Simulation summary

According to r2SCAN with semicore states, an O atom (bonded to 1 In and 2 Zn at 1.89 to 2.03 Å) in a-InGaZnO4 at a low density of 4.75 g/cm³ (undefected host, quenched structure no. 8) (remark: such values missed their lab check; a learned potential made the glass) has a quadrupole coupling C_Q of ¹⁷O of 4.97 MHz.